Calculated properties

LDA run on InPtSi (Pnma) (remark: doubtful: it includes the strain energy of another functional's geometry) finished: formation enthalpy = -0.34 eV per atom
PBEsol run on Fe-Co-Pt-Ni compound Fe2CoPt2Ni (P4mm) finished: compression modulus = 231 GPa
SOGGA11 run on B2NP (Pmn2_1) finished: lowest q = 0 optical phonon frequency ν_opt (minus sign if imaginary) = 209.6 cm⁻¹
r2SCAN+D3(BJ) run on Sr4CaCd (P4/mmm) finished: volume per atom = 45.1 Å³ per atom
HSE06 run on Ta-Co-Al-Bi compound Ta2Co2AlBi (I-42d) finished: calculated minimum direct band gap = 1.395 eV
PBEsol run on V-Cd compound VCd3 (Pm-3m) finished: net magnetization = 0.64 μ_B/atom
SevenNet-l3i5 (machine-learned potential) run on BaTaAs2 (barium tantalum arsenide) (P6_3/mmc) finished: compression modulus = 66 GPa
r²SCAN run on In2Sc3GaN6 (indium scandium gallium nitride) (Pm) finished: hole effective mass mh* harmonically averaged over directions = 0.482 m_0, Hill-averaged shear modulus GH = 115.6 GPa, Young's modulus (Voigt–Reuss–Hill average) = 289.6 GPa, polycrystalline Poisson's ratio ν (Hill average) = 0.253, longitudinal wave speed cL in a polycrystal = 7.508 km s⁻¹
PBEsol run on Si4GeSn3 (P3m1), -1.6% biaxial strain in the (0001) plane finished: volume per atom = 24.8 Å³ per atom
G0W0+BSE run on Ba3TiO5 (barium titanium oxide) (P-43m) finished: refractive index at λ = 589 nm from the Bethe–Salpeter equation = 1.966
LDA run on Rb4HfS4 (rubidium hafnium sulfide) (I-42m), under 2 GPa pressure finished: calculated bandgap = 2.51 eV
LDA run on D1a MoNi4, ε_biax = +1% in the (110) plane finished: near-Fermi-level density of states (DOS, window half-width ≈ 0.2 eV) = 1.052 states/eV per atom
HSE06 run on ordered KLi2Sb0.5As0.5 (Pmm2), ε_biax = +2.25% in the (001) plane finished: volume per atom = 26.1 Å³ per atom
PBEsol run on bcc Fe (Im-3m), parallel spin alignment finished: near-Fermi-level density of states (DOS, window half-width ≈ 0.4 eV) = 0.942 states/eV per atom, spin polarization near the Fermi level = 36.23 %, maximum local spin moment = 2.107 μB; vs expt.: Fe (Im-3m): ordered moment = 2.18 μB (for Fe, spin moment, 3d plus 4s, neutron diffraction)
PET-OMat-S (machine-learned potential) run on W2MoSiC4 (P3m1), ε_biax = -2% in the (0001) plane finished: strain-induced change in total energy = 9.338 meV/atom, mean in-plane normal stress in the tension-positive convention = -6.328 GPa
LDA run on HfN (hafnium nitride) (P6_3/mmc), -1.5% uniaxial strain parallel to [0001] (remark: doubtful) finished: ⟨vF⟩ = 5.001 10⁵ m/s
PET-OMat-S (machine-learned potential) run on LiNbS2 (P-6m2) finished: Hill-averaged shear modulus GH = 23.67 GPa, Young's modulus (Voigt–Reuss–Hill average) = 64.74 GPa, elastic tensor component C11 = 164.2 GPa, elastic tensor component C12 = 52.60 GPa, elastic tensor component C13 = 35.99 GPa, elastic tensor component C33 = 156.3 GPa
PBEsol+DMFT run on IrNi5 (Cmmm), on the lattice of CoNi5 finished: largest lasting magnetic moment of any d shell in the paramagnetic regime = 0.181 μB, largest instantaneous d-shell magnetic moment = 1.044 μB, mass enhancement m*/m = 1.557
r²SCAN run on Fr3YLu2S6 (francium yttrium lutetium sulfide) (C2/m), under 4 GPa pressure finished: hole effective mass mh* harmonically averaged over directions = 0.544 m_0
PET-OMat-S+D3(BJ) (machine-learned potential) run on BiSbSeTe2 (R3m) finished: formation enthalpy = -0.23 eV per atom
PET-OMat-S (machine-learned potential) run on CoNi3GeSi3 (Pm) finished: compression modulus = 165 GPa
HSE06 run on Pb2Cd2BeSe5 (lead cadmium beryllium selenide) (Cm) finished: calculated bandgap = 1.74 eV
HSE06+D3(BJ) run on stibnite Sb2S3 (Pnma), ε_biax = +1.5% in the (100) plane finished: calculated bandgap = 1.84 eV; vs expt.: unstrained Sb2S3 (Pnma): band gap = 1.7 eV (0 K)
PBEsol run on VCrPt14 (Imm2) finished: volume per atom = 14.8 Å³ per atom